Computed values

*Al(C2H5)2(CH3) → *Al(C2H5)2 + *CH3 on the Al-terminated (110) facet of Al3Ta | r2SCAN+rVV10//rev-vdW-DF2 (remark: this method puts whole depositions too far uphill) | ΔrE for separately adsorbed species 0.36 eV
gaseous BFCl, name: chlorofluoroboron | ωB97M-V//ωB97X-D3(BJ) | IP_ad 7.73 eV
H_i point defect near the interface of a-HfO2 on a-SiO2, distance to interface 1 = 3.8 Å, in a-HfO2, CN(O) = 1 at q = +1, CN(Hf) = 3 at q = -1 | HSE06 (remark: one site in one model; this method missed its lab check) | 1H isotropic hyperfine interaction at the main spin-bearing atom, charge state 0 1376.0 MHz
cleavage of iodine from surface-bound Al(CH3)3I, with Al(CH3)3 and I both staying adsorbed, on Al3Ti(110) terminated by aluminum | harmonic transition-state theory on optB88-vdW//rev-vdW-DF2 (remark: the same calculation in rev-vdW-DF2 missed its lab check on barriers; only an estimate, as no saddle converged) | log10 of the forward rate constant in s⁻¹ at 200 °C 11.9 | log10 of the forward rate constant in s⁻¹ at 300 °C 12.3 | log10 of the forward rate constant in s⁻¹ at 400 °C 12.5 | log10 of the reverse rate constant in s⁻¹ at 300 °C, per site at unit coverages 11.1
diamond cubic elemental silicon, interstitial Rh atom (Rh_i), charge 0, spin 1/2, about C2v symmetry, nucleus: Rh with 10 Si at 2.41 to 2.89 Å, part of the defect and with the most spin | HSE06 (remark: transition-metal guests' couplings missed their lab check; sensitive to the k-mesh; the orbital term is left out, and may be large) | isotropic ¹⁰³Rh hyperfine coupling a 33.7 MHz | axial ¹⁰³Rh hyperfine coupling b (A∥ = a + 2b) 14.1 MHz
amorphous oxide with a metal composition of In:Ga:Zn = 2:2:1, In atom (bonded to 6 O at 2.08 to 2.26 Å), pristine structure from quench run 5 | r2SCAN (remark: such values missed their lab check, which had only other elements; a learned potential made the glass) | ¹¹⁵In nuclear quadrupole coupling constant (C_Q) 162 MHz | asymmetry parameter of the nuclear quadrupole interaction 0.57
electron-impact ion-pair formation from gas-phase CF2Br2 giving CF2Br⁺ and Br⁻ | B2GP-PLYP-D3(BJ)//ωB97X-D3(BJ) (remark: not checked against measurements) | thermodynamic threshold (T = 0 K) 7.77 eV
aqueous conversion of [VO(C2H5NO2)(OH)2(H2O)2]⁺ (distorted octahedral, singlet, ligand bound by 1 carboxyl O, protonated at amine N) to [VO2(C2H5NO2)(H2O)2]⁺ (trigonal bipyramidal, singlet, ligand bound by 1 carboxyl O, protonated at amine N), balanced by liquid water; ligand, in any protonation state: glycinate | PBE0-D3(BJ)/SMD//B3LYP-D4 with no outer waters (remark: not checked against measurements) | ΔG° at 25 °C -12.6 kJ mol⁻¹